Simulation summary

According to PBEsol on rescaled r2SCAN geometries, a suspended (100)-oriented film, 1.16 nm in thickness, of Mo3Si in Pm-3n, no. 223 (9 atomic layers, both faces Mo/Si-terminated, 300 K, current along the less conductive in-plane <100> axis) (remark: not checked against measurements) has a width-normalised Sharvin conductance G_Sh/W of 10.4 G₀/nm, a conductance per unit cross-section in the ballistic limit of 0.695 ×10¹⁵ S/m², a ballistic conductance per unit area normalised by its bulk value of 0.858 and a σ/σ_bulk in the constant relaxation time approximation with τ = τ_bulk of 0.577.

According to PBEsol on rescaled r2SCAN geometries, a suspended (101)-oriented film, 1.12 nm in thickness, of Al2Cu in I4/mcm, no. 140 (18 atomic layers, both faces Al-terminated and cut 0.34 Å above the next Cu layer, with 4.3 N atoms/nm² adsorbed in an ordered layer on the top face, 300 K, current along [1-1-1]) (remark: not checked against measurements; partly reconstructed from the ideal cut) has a width-normalised Sharvin conductance G_Sh/W of 6.34 G₀/nm, a conductance per unit cross-section in the ballistic limit of 0.436 ×10¹⁵ S/m², a ballistic conductance per unit area normalised by its bulk value of 0.444 and a σ/σ_bulk in the constant relaxation time approximation with τ = τ_bulk of 0.258.